DFT results

| compound | space group | system | theory | remark | result |
|---|---|---|---|---|---|
| 1:2 ordered perovskite barium nickel niobate | - | - | CHGNet 0.3.0 (machine-learned potential) | - | shear modulus (VRH average) 52.46 GPa; polycrystalline Young's modulus (Hill) 137.7 GPa; elastic stiffness coefficient c11 195.3 GPa; elastic stiffness coefficient c12 86.15 GPa; elastic stiffness coefficient c13 83.43 GPa; elastic stiffness coefficient c33 205.5 GPa |
| Fe2WCSn | P4/mmm | - | PET-OMat-S (machine-learned potential) | - | shear modulus (VRH average) 80.43 GPa; polycrystalline Young's modulus (Hill) 207.1 GPa; elastic stiffness coefficient c11 277.1 GPa; elastic stiffness coefficient c12 101.3 GPa; elastic stiffness coefficient c13 72.83 GPa; elastic stiffness coefficient c33 430.5 GPa |
| orthorhombic BaAgNaSe2 | No. 67 | - | DFT (r2SCAN) | - | shear modulus (VRH average) 14.99 GPa; polycrystalline Young's modulus (Hill) 39.58 GPa; VRH Poisson's ratio 0.320; speed of sound (longitudinal, polycrystalline) 3.289 km/s; transverse wave speed c_T in a polycrystalline solid 1.693 km/s |
| tetragonal AgIn3Sb2Te2 | No. 115 | - | DFT-PBEsol | - | shear modulus (VRH average) 16.91 GPa; polycrystalline Young's modulus (Hill) 44.91 GPa; elastic stiffness coefficient c11 70.43 GPa; elastic stiffness coefficient c12 24.32 GPa; elastic stiffness coefficient c13 36.16 GPa; elastic stiffness coefficient c33 57.12 GPa |
| monoclinic BaSiS3 | No. 12 | - | PET-OMat-S (machine-learned potential) | - | shear modulus (VRH average) 11.93 GPa; polycrystalline Young's modulus (Hill) 31.33 GPa; VRH Poisson's ratio 0.313; speed of sound (longitudinal, polycrystalline) 3.641 km/s; transverse wave speed c_T in a polycrystalline solid 1.900 km/s; Debye temperature derived from elastic moduli 212.8 K |
| Y2Se3 | R-3 | - | SevenNet-l3i5 (machine-learned potential) | - | shear modulus (VRH average) 20.86 GPa; polycrystalline Young's modulus (Hill) 53.58 GPa; elastic stiffness coefficient c11 71.58 GPa; elastic stiffness coefficient c12 27.89 GPa; elastic stiffness coefficient c13 27.15 GPa; elastic stiffness coefficient c33 64.83 GPa |
| orthorhombic SnGe2SiO8 | No. 65 | - | rigid-ion Morse (force field) | - | shear modulus (VRH average) 149.2 GPa; polycrystalline Young's modulus (Hill) 376.9 GPa; VRH Poisson's ratio 0.263; speed of sound (longitudinal, polycrystalline) 8.819 km/s; transverse wave speed c_T in a polycrystalline solid 5.001 km/s; Debye temperature derived from elastic moduli 775.1 K |
| trigonal NbMo5N3 | No. 156 | - | PET-OMAD-S (machine-learned potential) | - | shear modulus (VRH average) 117.7 GPa; polycrystalline Young's modulus (Hill) 311.3 GPa; elastic stiffness coefficient c11 427.9 GPa; elastic stiffness coefficient c12 209.1 GPa; elastic stiffness coefficient c13 220.0 GPa; elastic stiffness coefficient c33 484.4 GPa |
| rhombohedral Ag2ScAlO4 | No. 166 | - | SevenNet-l3i5 (machine-learned potential) | - | shear modulus (VRH average) 40.40 GPa; polycrystalline Young's modulus (Hill) 110.2 GPa; elastic stiffness coefficient c11 204.2 GPa; elastic stiffness coefficient c12 85.42 GPa; elastic stiffness coefficient c13 74.85 GPa; elastic stiffness coefficient c33 378.4 GPa |
| rhombohedral Hf3V2O10 | No. 166 | - | PET-OMat-S (machine-learned potential) | - | shear modulus (VRH average) 113.3 GPa; polycrystalline Young's modulus (Hill) 294.9 GPa; elastic stiffness coefficient c11 396.7 GPa; elastic stiffness coefficient c12 152.7 GPa; elastic stiffness coefficient c13 199.7 GPa; elastic stiffness coefficient c33 328.0 GPa |
| cubic MgZrCu4 | No. 216 | - | PET-OMAD-S (machine-learned potential) | - | shear modulus (VRH average) 57.29 GPa; polycrystalline Young's modulus (Hill) 147.8 GPa; elastic stiffness coefficient c11 173.6 GPa; elastic stiffness coefficient c12 89.53 GPa; elastic stiffness coefficient c44 70.48 GPa; VRH Poisson's ratio 0.290 |
| tetragonal Ti2CoCu | No. 139 | - | PET-OMat-S (machine-learned potential) | - | shear modulus (VRH average) 44.65 GPa; polycrystalline Young's modulus (Hill) 120.1 GPa; elastic stiffness coefficient c11 187.3 GPa; elastic stiffness coefficient c12 86.80 GPa; elastic stiffness coefficient c13 115.8 GPa; elastic stiffness coefficient c33 153.3 GPa |
| monoclinic Mg2Cd2ZnTe5 | No. 8 | - | MACE-MPA-0 (machine-learned potential) | - | shear modulus (VRH average) 13.54 GPa; polycrystalline Young's modulus (Hill) 36.08 GPa; VRH Poisson's ratio 0.332; speed of sound (longitudinal, polycrystalline) 3.382 km/s; transverse wave speed c_T in a polycrystalline solid 1.695 km/s; Debye temperature derived from elastic moduli 174.0 K |
| trigonal Ba2CaSe3 | No. 164 | lattice fixed to that of Ba2CaS3 | DFT-PBEsol | - | shear modulus (VRH average) 29.54 GPa; polycrystalline Young's modulus (Hill) 77.40 GPa; elastic stiffness coefficient c11 103.0 GPa; elastic stiffness coefficient c12 39.67 GPa; elastic stiffness coefficient c13 58.24 GPa |
| tetragonal MgInAlSe4 | No. 82 | - | SevenNet-0 (machine-learned potential) | - | shear modulus (VRH average) 14.84 GPa; polycrystalline Young's modulus (Hill) 37.70 GPa; elastic stiffness coefficient c11 36.84 GPa; elastic stiffness coefficient c12 18.38 GPa; elastic stiffness coefficient c13 23.10 GPa; elastic stiffness coefficient c33 46.74 GPa |
| Cs3TaO4 | I-42m | - | MACE-MPA-0 (machine-learned potential) | - | shear modulus (VRH average) 6.31 GPa; polycrystalline Young's modulus (Hill) 17.48 GPa; elastic stiffness coefficient c11 31.67 GPa; elastic stiffness coefficient c12 19.14 GPa; elastic stiffness coefficient c13 22.51 GPa; elastic stiffness coefficient c33 36.35 GPa |
| tetragonal Ba2Zn7In | No. 115 | - | PET-OMat-S (machine-learned potential) | doubtful: it relaxed to a cell whose proportions differ from the given one's by over 8% | shear modulus (VRH average) 13.88 GPa; polycrystalline Young's modulus (Hill) 37.16 GPa; elastic stiffness coefficient c11 55.44 GPa; elastic stiffness coefficient c12 28.01 GPa; elastic stiffness coefficient c13 33.09 GPa; elastic stiffness coefficient c33 46.95 GPa |
| monoclinic MnFeCo3Ni3 | No. 12 | - | SevenNet-0 (machine-learned potential) | - | shear modulus (VRH average) 46.18 GPa; polycrystalline Young's modulus (Hill) 123.1 GPa; VRH Poisson's ratio 0.333; speed of sound (longitudinal, polycrystalline) 4.607 km/s; transverse wave speed c_T in a polycrystalline solid 2.305 km/s; Debye temperature derived from elastic moduli 345.4 K |
| orthorhombic K2LiBi | No. 63 | - | PET-MAD-S 1.6 (machine-learned potential) | - | shear modulus (VRH average) 8.07 GPa; polycrystalline Young's modulus (Hill) 20.06 GPa; VRH Poisson's ratio 0.243; speed of sound (longitudinal, polycrystalline) 2.708 km/s; transverse wave speed c_T in a polycrystalline solid 1.577 km/s; Debye temperature derived from elastic moduli 155.4 K |
| rhombohedral VMoF6 | No. 148 | - | PET-OMat-S (machine-learned potential) | - | shear modulus (VRH average) 20.04 GPa; polycrystalline Young's modulus (Hill) 40.88 GPa; elastic stiffness coefficient c11 40.18 GPa; elastic stiffness coefficient c12 -19.16 GPa; elastic stiffness coefficient c13 18.28 GPa; elastic stiffness coefficient c33 61.08 GPa |
| Al5As4Sb | I-4 | - | GFN1-xTB (tight binding) | - | shear modulus (VRH average) 25.99 GPa; polycrystalline Young's modulus (Hill) 69.18 GPa; elastic stiffness coefficient c11 96.79 GPa; elastic stiffness coefficient c12 50.29 GPa; elastic stiffness coefficient c13 57.45 GPa; elastic stiffness coefficient c33 89.27 GPa |
| SrIn2CdCl6 | R3 | - | PET-OMAD-S (machine-learned potential) | - | shear modulus (VRH average) 5.68 GPa; polycrystalline Young's modulus (Hill) 15.72 GPa; elastic stiffness coefficient c11 39.21 GPa; elastic stiffness coefficient c12 29.17 GPa; elastic stiffness coefficient c13 18.68 GPa; elastic stiffness coefficient c33 19.04 GPa |
| tetragonal Pt7Co | No. 139 | - | MEAM (force field) | not the ground state | shear modulus (VRH average) 70.25 GPa; polycrystalline Young's modulus (Hill) 193.9 GPa; VRH Poisson's ratio 0.380; speed of sound (longitudinal, polycrystalline) 4.250 km/s; transverse wave speed c_T in a polycrystalline solid 1.869 km/s; Debye temperature derived from elastic moduli 256.4 K |
| orthorhombic FeCoPtMn5 | No. 25 | - | PET-OMat-S (machine-learned potential) | - | shear modulus (VRH average) 96.81 GPa; polycrystalline Young's modulus (Hill) 206.2 GPa; VRH Poisson's ratio 0.065; speed of sound (longitudinal, polycrystalline) 4.521 km/s; transverse wave speed c_T in a polycrystalline solid 3.084 km/s; Debye temperature derived from elastic moduli 438.1 K |
| hexagonal YScCTe | No. 186 | lattice fixed to that of YScCSe | PET-OMAD-S (machine-learned potential) | - | shear modulus (VRH average) 85.41 GPa; polycrystalline Young's modulus (Hill) 213.0 GPa; elastic stiffness coefficient c11 221.7 GPa; elastic stiffness coefficient c12 74.50 GPa; elastic stiffness coefficient c13 107.6 GPa; elastic stiffness coefficient c33 251.0 GPa |
| orthorhombic B4BiAsSb2 | No. 38 | - | MACE-MPA-0 (machine-learned potential) | - | shear modulus (VRH average) 47.29 GPa; polycrystalline Young's modulus (Hill) 122.7 GPa; VRH Poisson's ratio 0.297; speed of sound (longitudinal, polycrystalline) 4.964 km/s; transverse wave speed c_T in a polycrystalline solid 2.668 km/s; Debye temperature derived from elastic moduli 339.5 K |
| monoclinic CsPbH | No. 11 | - | PET-MAD-S 1.6 (machine-learned potential) | - | shear modulus (VRH average) 7.36 GPa; polycrystalline Young's modulus (Hill) 17.84 GPa; VRH Poisson's ratio 0.212; speed of sound (longitudinal, polycrystalline) 1.957 km/s; transverse wave speed c_T in a polycrystalline solid 1.183 km/s; Debye temperature derived from elastic moduli 118.0 K |
| orthorhombic MoCoGe | No. 62 | - | MACE-MPA-0 (machine-learned potential) | - | shear modulus (VRH average) 69.65 GPa; polycrystalline Young's modulus (Hill) 188.5 GPa; VRH Poisson's ratio 0.353; speed of sound (longitudinal, polycrystalline) 5.704 km/s; transverse wave speed c_T in a polycrystalline solid 2.716 km/s; Debye temperature derived from elastic moduli 383.5 K |
| Cs3FeO4 | I4/mmm | - | PET-OMat-S (machine-learned potential) | - | shear modulus (VRH average) 8.32 GPa; polycrystalline Young's modulus (Hill) 22.58 GPa; elastic stiffness coefficient c11 58.39 GPa; elastic stiffness coefficient c12 30.12 GPa; elastic stiffness coefficient c13 14.73 GPa; elastic stiffness coefficient c33 27.48 GPa |
| AlPSnS | P3m1 | - | DFT (LDA) | - | shear modulus (VRH average) 23.59 GPa; polycrystalline Young's modulus (Hill) 58.38 GPa; elastic stiffness coefficient c11 112.5 GPa; elastic stiffness coefficient c12 28.66 GPa; elastic stiffness coefficient c13 22.55 GPa |
| rhombohedral Sc6UO12 | No. 148 | - | MACE-MPA-0+D3(BJ) (machine-learned potential) | - | shear modulus (VRH average) 67.25 GPa; polycrystalline Young's modulus (Hill) 177.0 GPa; elastic stiffness coefficient c11 249.8 GPa; elastic stiffness coefficient c12 131.2 GPa; elastic stiffness coefficient c13 103.7 GPa; elastic stiffness coefficient c33 263.2 GPa |
| monoclinic potassium tetrachloroplumbate(II) (K2PbCl4) | No. 12 | - | PET-OMat-S (machine-learned potential) | - | shear modulus (VRH average) 7.66 GPa; polycrystalline Young's modulus (Hill) 19.65 GPa; VRH Poisson's ratio 0.282; speed of sound (longitudinal, polycrystalline) 2.866 km/s; transverse wave speed c_T in a polycrystalline solid 1.579 km/s; Debye temperature derived from elastic moduli 163.4 K |